Al replacing Si at the NiSi2(111)/TiN(111) coincidence interface (Si-terminated NiSi2, N-terminated TiN), minimum-energy site, areal solute density 1/0.88 nm⁻², commensurate 7:12 surface cells, θ = 10.9°, ε(TiN) = -2.8%, -2.8%; DFT-r2SCAN (remark: an idealized interface, with no sites tried inside the TiN); nearest N neighbour distance from the Al solute 1.92 Å; nearest Ni neighbour distance from the Al solute 2.38 Å; net atomic charge of the Al solute (Bader) 2.19 e; magnetic moment of the Al solute (Hirshfeld) 0.00 Bohr magnetons; atomic volume of the Al solute (Voronoi) 13.2 Å3